DFT results

orthorhombic Sr2Si (space group Pnma)
functional: DD-RSH-CAM with spin-orbit coupling
calculated band gap Eg: 0.77 eV

CuZn3InS5 (copper zinc indium sulfide) (space group C222_1)
functional: r2SCAN
calculated band gap Eg: 1.14 eV

Ag2SiO3 (space group P2_12_12_1)
functional: an optimally tuned hybrid with spin-orbit coupling
calculated band gap Eg: 3.19 eV

La3SbSe2 (space group Immm)
functional: HSE06 with spin-orbit coupling
calculated band gap Eg: 0.00 eV